crystal	symmetry	case	method	remark	formation energy [eV]
ordered Hf0.25Zr0.75Zn2	P3m1, no. 156	V_Zn^0 center (site 1 of 4), 36-atom supercell, referenced to the pure elements	hybrid DFT (HSE06)	doubtful: it includes the strain energy of another functional's geometry	2.0
La2RhPdGe4	Pm	neutral Ge vacancy (site 2 of 4), 32-atom cell, from the pure elements	PET-OMAD-S (machine-learned potential)	-	1.4